Crystal	Symmetry	Case	Functional	Electron band mass [m_0]
Rb6TlAlO6	Cm	-	LDA	0.48
ZnHgBr4	-	sheet, strained +1.2% along both in-plane axes	LDA	0.43